UTa₃WC₅ (R3m, No. 160) by DFT (r2SCAN) (remark: the magnetic order is undecided) => net magnetic moment 0.00 μB/atom
CrSnF₈ (Cmmm, No. 65) by r2SCAN+rVV10 (remark: the magnetic order is undecided) => net magnetic moment 0.20 μB/atom
KPdS₂ (P2₁/m, No. 11) by the learned potential PET-MAD, at its own relaxed structure and not DFT's => volume in a learned potential, at its own relaxed structure 26.06 Å³ per atom, formation energy in a learned potential, at its own relaxed structures -0.782 eV per atom, energy above rivals in a learned potential, at its own relaxed structures 56 meV per atom
bismuth monotelluride (BiTe) (Fm-3m, No. 225) by r2SCAN+rVV10 => net magnetic moment 0.00 μB/atom